Formula; Symmetry; Theory; Result
Al3AgCa; No. 63; r²SCAN; ρλ figure of merit along the worst transport axis 17.1 ×10⁻¹⁶ Ω m²
PdIr2Mg3La3; No. 189; r²SCAN; ρλ figure of merit along the worst transport axis 34.7 ×10⁻¹⁶ Ω m²
AlRh3Pu2; No. 166; r²SCAN; ρλ figure of merit along the worst transport axis 22.7 ×10⁻¹⁶ Ω m²
CdYbP2O7; No. 2; r²SCAN; "ρλ figure of merit along the worst transport axis 152 ×10⁻¹⁶ Ω m²; spin polarisation of the current 36 %"
Al6Ir5Co; No. 65; r²SCAN; "ρλ figure of merit along the worst transport axis 27.2 ×10⁻¹⁶ Ω m²; spin polarisation of the current -19 %"
Au4Sc; No. 87; r²SCAN; ρλ figure of merit along the worst transport axis 16.9 ×10⁻¹⁶ Ω m²
Fe2SiP; No. 26; r²SCAN; ρλ figure of merit along the worst transport axis 108 ×10⁻¹⁶ Ω m²
Y5AuAl4; P4/mmm; r²SCAN; ρλ figure of merit along the worst transport axis 64.7 ×10⁻¹⁶ Ω m²
SiTe3; No. 62; r²SCAN+rVV10; ρλ figure of merit along the worst transport axis 720 ×10⁻¹⁶ Ω m²
GaCoNb; No. 194; r²SCAN; ρλ figure of merit along the worst transport axis 18.3 ×10⁻¹⁶ Ω m²
Ir5Sn6Bi; I4mm; r²SCAN; ρλ figure of merit along the worst transport axis 91.3 ×10⁻¹⁶ Ω m²
GaNi3Sc4; No. 166; r²SCAN; ρλ figure of merit along the worst transport axis 15.1 ×10⁻¹⁶ Ω m²
Ga4Cu3MnY2; No. 115; r²SCAN; ρλ figure of merit along the worst transport axis 63.2 ×10⁻¹⁶ Ω m²
GaAg4Mg3; No. 71; r²SCAN; ρλ figure of merit along the worst transport axis 12.2 ×10⁻¹⁶ Ω m²
NiY2Ge6; No. 38; r²SCAN; ρλ figure of merit along the worst transport axis 61.5 ×10⁻¹⁶ Ω m²
Y3Ag2Ga4; C2/m; r²SCAN; ρλ figure of merit along the worst transport axis 32.4 ×10⁻¹⁶ Ω m²
Au2PdSr3; No. 65; r²SCAN; ρλ figure of merit along the worst transport axis 16.3 ×10⁻¹⁶ Ω m²
Sc3Hf2Al3; Immm; r²SCAN; ρλ figure of merit along the worst transport axis 130 ×10⁻¹⁶ Ω m²
CoFeHfB2; No. 119; r²SCAN; "ρλ figure of merit along the worst transport axis 12.4 ×10⁻¹⁶ Ω m²; spin polarisation of the current 31 %"
Hg2Pt; No. 123; r²SCAN; ρλ figure of merit along the worst transport axis 17.8 ×10⁻¹⁶ Ω m²
CeZnGa; P63/mmc; r²SCAN; ρλ figure of merit along the worst transport axis 125 ×10⁻¹⁶ Ω m²
Ru6YP4; No. 187; r²SCAN; ρλ figure of merit along the worst transport axis 36.3 ×10⁻¹⁶ Ω m²
Al5Y; No. 182; r²SCAN; ρλ figure of merit along the worst transport axis 26.3 ×10⁻¹⁶ Ω m²
GaCa3Ge3; No. 44; r²SCAN; ρλ figure of merit along the worst transport axis 80.9 ×10⁻¹⁶ Ω m²
NiTaB; No. 62; r²SCAN; ρλ figure of merit along the worst transport axis 149 ×10⁻¹⁶ Ω m²
Zr2Hf3As2; No. 12; r²SCAN; ρλ figure of merit along the worst transport axis 26.8 ×10⁻¹⁶ Ω m²
Ca7Al13; P-3m1; r²SCAN; ρλ figure of merit along the worst transport axis 45.3 ×10⁻¹⁶ Ω m²
Zn3IrCa4; No. 25; r²SCAN; ρλ figure of merit along the worst transport axis 34.6 ×10⁻¹⁶ Ω m²
AuMn4GeN2; No. 187; r²SCAN; ρλ figure of merit along the worst transport axis 63.5 ×10⁻¹⁶ Ω m²
RuWSc2C3; No. 8; r²SCAN; ρλ figure of merit along the worst transport axis 28.9 ×10⁻¹⁶ Ω m²
Al2Cu4Ti3; No. 164; r²SCAN; ρλ figure of merit along the worst transport axis 39.8 ×10⁻¹⁶ Ω m²
InCu5Ca; No. 166; r²SCAN; ρλ figure of merit along the worst transport axis 17.6 ×10⁻¹⁶ Ω m²